DFT results

transition-state theory on HSE06-D3(BJ)//r2SCAN+rVV10 predicts that the reaction O-H* + HfCp(NMe2)3 → O-Hf(C5H5)(NMe2)2* + HNMe2 (HfCp(NMe2)3 = (cyclopentadienyl)tris(dimethylamido)hafnium) at a full inhibitor layer of trimethoxy(phenyl)silane (bound by SiPh(OMe)3 + H* → SiC8H11O2* + CH4O; 2.1 per nm²) on amorphous SiO₂ surface with an OH density of 4.1 nm⁻² (supercell area 1.45 nm², p_gas = 10 Pa) (remark: not checked against measurements; an unconfirmed saddle; one patch of a glass that a learned potential made; the slab has a lower form; with estimated vibrations) has an activation energy for reaction out of the adsorbed state from the Arrhenius equation at 250 °C of 1.30 eV, a base-10 logarithm of the unimolecular rate constant from the adsorbed state in s⁻¹ at 250 °C of -3.9, a decadic logarithm of the reverse reaction rate constant, k in s⁻¹, at 250 °C of 10.2 and a log10 of the probability of reaction per gas-surface collision at 250 °C of -16.3.
transition-state theory on HSE06-D3(BJ)//r2SCAN+rVV10 gives the reaction O-H* + Hf(NO3)4 → O-Hf(NO3)3* + HNO3 on OH- and NH-terminated β-Si₃N₄(0001) (6.0 OH/nm², 6.0 NH/nm²) (supercell area 1.50 nm², p_gas = 10 Pa) (remark: r2SCAN+rVV10 missed its lab check on sticking probabilities; includes a surface proton's move; the slab has a lower form) an activation energy for reaction out of the adsorbed state from the Arrhenius equation at 250 °C of 0.99 eV and a base-10 logarithm of the unimolecular rate constant from the adsorbed state in s⁻¹ at 250 °C of 2.6.
transition-state theory on HSE06-D3(BJ)//r2SCAN+rVV10 gives the reaction O-[C6H15Si]* + HfCp(NMe2)3 → O-Hf(C5H5)(NMe2)2* + [C6H15Si]NMe2 (HfCp(NMe2)3 = (cyclopentadienyl)tris(dimethylamido)hafnium) at a full inhibitor layer of butyl(dimethylamino)dimethylsilane (bound by SiMe2(nBu)(NMe2) + H* → SiC6H15* + C2H7N; 2.5 per nm²) on amorphous HfO₂ surface with an OH density of 6.7 nm⁻² (supercell area 1.19 nm², p_gas = 10 Pa) (remark: not checked against measurements; from a constrained structure, not a true saddle; one patch of a glass that a learned potential made; with estimated vibrations) an activation energy for reaction out of the adsorbed state from the Arrhenius equation at 250 °C of 4.50 eV, a base-10 logarithm of the unimolecular rate constant from the adsorbed state in s⁻¹ at 250 °C of -35.2 and a log10 of the probability of reaction per gas-surface collision at 250 °C of -47.5.
transition-state theory on rev-vdW-DF2//r2SCAN+rVV10 gives the reaction Si(nPr)(OMe)3 → Si(nPr)(OMe)2* + OMe* (Si(nPr)(OMe)3 = trimethoxy(propyl)silane) on clean (110) facet of W (supercell area 1.13 nm², p_gas = 10 Pa) (remark: this method missed its lab check on sticking probabilities; the adsorbed molecule has a nearly broken bond) an activation energy for reaction out of the adsorbed state from the Arrhenius equation at 250 °C of 0.12 eV and a base-10 logarithm of the unimolecular rate constant from the adsorbed state in s⁻¹ at 250 °C of 12.4.
transition-state theory on r2SCAN+rVV10 predicts that the reaction MoCl5 → MoCl4* + Cl* at a full inhibitor layer of 3-hexyne (bound by hexyne → C6H9* + ½ H2; 3.2 per nm²) on bare Ru(0001) (1.57 nm² cell, gas at 10 Pa) (remark: not checked against measurements; an unconfirmed saddle; each molecule is taken to wait as the bound ion; the adsorbed precursor is ionized, so this holds only at about one per cell; with estimated vibrations) has an activation energy for reaction out of the adsorbed state from the Arrhenius equation at 400 °C of 0.51 eV, a log10 A (s⁻¹), reaction from the adsorbed state, 400 °C of 11.4, a base-10 logarithm of the unimolecular rate constant from the adsorbed state in s⁻¹ at 400 °C of 7.6 and a log10 of the forward rate per site in s⁻¹ at 400 °C, ignoring the reverse reaction of 4.1.
transition-state theory on HSE06-D3(BJ)//r2SCAN+rVV10 predicts that the reaction O-H* + BCl3 → O-BCl2* + HCl on amorphous Al₂O₃ surface with an OH density of 7.2 nm⁻² (supercell area 1.11 nm², p_gas = 10 Pa) (remark: r2SCAN+rVV10 missed its lab check on sticking probabilities; a lower path may exist; includes a surface proton's move; one patch of a glass that a learned potential made; other bonds change too; the saddle may be that of another motion; the slab has a lower form; with estimated vibrations) has an activation energy for reaction out of the adsorbed state from the Arrhenius equation at 250 °C of 0.66 eV and a base-10 logarithm of the unimolecular rate constant from the adsorbed state in s⁻¹ at 250 °C of 7.1.
transition-state theory on optB88-vdW//r2SCAN+rVV10 predicts that the reaction [C4H9S]* + HfCpCl3 → Cl* + [C4H9S]Hf(C5H5)Cl2 (HfCpCl3 = trichloro(cyclopentadienyl)hafnium) at a full inhibitor layer of butanethiol (bound by BuSH → C4H9S* + ½ H2; 6.1 per nm²) on clean (111) facet of Cu (supercell area 1.48 nm², p_gas = 10 Pa) (remark: not checked against measurements; a surface atom is drawn up, over an unknown barrier; an inhibitor lifts off the surface, over an unknown barrier; from a constrained structure, not a true saddle; with estimated vibrations) has an activation energy for reaction out of the adsorbed state from the Arrhenius equation at 250 °C of 2.72 eV, a base-10 logarithm of the unimolecular rate constant from the adsorbed state in s⁻¹ at 250 °C of -13.5 and a log10 of the probability of reaction per gas-surface collision at 250 °C of -27.3.